Computed values

* Ni5Al3 (space group Cmmm), jump of one host Ni atom into a neighboring Ni vacancy, 2.47 Å jump with fractional vector 0.25, 0.25, 0, from the 2a Ni site to the 4e Ni site, with the a axis shorter than b: r²SCAN (remark: not checked against measurements) saddle-point energy relative to the initial state 1.30 eV, saddle-point energy relative to the final state of the forward jump 1.08 eV
* (2×1)-reconstructed Si(100) carrying one H on every dimer atom, etch step (*Si)SiH3 + *Si-H → *Si-*Si + SiH4(g), where the two that stay were already bonded before the step (SiH4 leaving, with a neighbour's H; once the site has reacted with 2 H2), 1.18 nm² cell: r2SCAN+rVV10 r(Si-H) at the TS, bond formed 1.70 Å, silicon-hydrogen distance in the transition-state geometry, for the bond that breaks 1.61 Å, Si···Si separation in the transition state, a bond that is broken 2.77 Å, lower bound on the magnitude of the transition-state imaginary frequency 181 cm-1
* neutral N atom interacting with a neutral Cl atom in vacuum, lowest electronic state found, head-on collision, by centre-of-mass energy: scalar-relativistic Hartree-Fock (remark: not checked against measurements) r_min(E = 1000 eV) 0.3236 Å, r_min(E = 3000 eV) 0.1932 Å
* ScCd7 (space group Cmcm), r2SCAN structure, axes a < c < b: r2SCAN + SOC ballistic conductance per unit area across the (111) plane 0.428 ×10¹⁵ S/m²